Simulation summary

Task: estimate the BEEF-vdW result for a neutral vacant Sc site (next to 3 As, 2 S and 1 Se) in Sc4As2SeS (P2/m, No. 10) (supercell size: 32 atoms, reference: pure elements) (remark: doubtful: it includes the strain energy of another functional's geometry).
Answer: defect formation enthalpy ΔHf 1.9 eV

Task: estimate the SCAN+rVV10 result for a neutral vacant O site (next to 4 Zn) in MgCd2Zn2O5 (I-4m2, No. 119) (supercell size: 50 atoms, reference: pure elements) (remark: doubtful: it includes the strain energy of another functional's geometry).
Answer: defect formation enthalpy ΔHf 4.3 eV

Task: estimate the r2SCAN result for a neutral C antisite on the N site in Nb6C3N (R3, No. 146) (supercell size: 40 atoms, reference: pure elements).
Answer: defect formation enthalpy ΔHf 1.3 eV

Q: What does HSE06 give for a neutral interstitial O atom in WMo2Al (P4_2/mmc, No. 131) (supercell size: 32 atoms, reference: pure elements) (remark: doubtful: it includes the strain energy of another functional's geometry)?
A: The defect formation enthalpy ΔHf is 0.5 eV.

Q: What does PBEsol give for a neutral Cu self-interstitial in ScCu4Ga3O8 (P2/m, No. 10) (supercell size: 32 atoms, reference: pure elements)?
A: The defect formation enthalpy ΔHf is 3.3 eV.

Q: What does mBEEF give for a neutral S vacancy (next to 3 Cd and 1 Zn) in Cd3Zn2S2Te3 (Cm) (30-atom cell, from the pure elements) (remark: doubtful: it includes the strain energy of another functional's geometry)?
A: The defect formation enthalpy ΔHf is 3.1 eV.

Q: What does PBEsol give for a neutral P-on-N antisite (site 1 of 3) in In6N3PAs2 (Cm) (36-atom cell, from the pure elements)?
A: The defect formation enthalpy ΔHf is -0.7 eV.

Task: estimate the TPSS result for a neutral W-on-Nb antisite in TiNbWAl (F-43m) (32-atom cell, from the pure elements) (remark: doubtful: it includes the strain energy of another functional's geometry).
Answer: defect formation enthalpy ΔHf 0.4 eV